First-principles data

| Compound | Symmetry | System | Functional | Remark | Resistivity ρ at 300 K [μΩ-cm] | experimental value |
|---|---|---|---|---|---|---|
| trigonal HfZrCN | P3m1 | - | DFT (PBEsol) | - | 26.4 | - |
| tetragonal Hf2Pd | I4/mmm | (001) in-plane biaxial strain of +1%, no out-of-plane cell relaxation | DFT (PBEsol) | - | 16.5 | - |
| trigonal TaNbC | P3m1 | - | DFT (PBEsol) | - | 21.1 | - |
| TaZrC2 | P4/mmm | - | DFT (PBEsol) | - | 16.8 | - |
| ε-zirconium dihydride | I4/mmm | - | r2SCAN meta-GGA | - | 14.6 | - |
| trigonal Pt2Al3 | P-3m1 | -0.5% uniaxial deformation along [0001] | DFT (PBEsol) | - | 6.1 | - |
| hexagonal TaZr2NbN4 | P-6m2 | - | DFT (PBEsol) | - | 24.6 | - |
| tetragonal titanium trialuminide (TiAl3) | I4/mmm | in the unit cell of VAl3 | DFT (PBEsol) | - | 8.4 | TiAl3 (I4/mmm): resistivity 20 μΩ cm (film, approximate value) |
| rock-salt hafnium carbide | Fm-3m | (110) in-plane biaxial strain of +1%, no out-of-plane cell relaxation | DFT (PBEsol) | - | 14.4 | unstrained HfC (rock salt, Fm-3m): resistivity 45 μΩ cm |
| tetragonal WMoGe4 | P4/mmm | - | DFT (PBEsol) | doubtful | 36.6 | - |
| tetragonal HfNbGe2 | P4/mmm | - | DFT (PBEsol) | - | 61.8 | - |
| gamma-CuTi-type ZrAg | - | under an applied pressure of 6 GPa | DFT (PBEsol) | - | 13.0 | - |